Computed values

Mg₁₅In₄Ga [P4/mmm, tetragonal]
functional: r²SCAN
ε1 at 633 nm: -28
ε″(633 nm): 17

Ti3Co2Al [P4/mmm]
functional: r²SCAN
ε1 at 633 nm: 9.0
ε″(633 nm): 22

LaTiAsO₂ [Cmcm, orthorhombic]
functional: r²SCAN
ε1 at 633 nm: 9.2
ε″(633 nm): 6.8

Zr₃ZnIn [P2₁/m, monoclinic]
functional: r²SCAN
ε1 at 633 nm: 2.5
ε″(633 nm): 20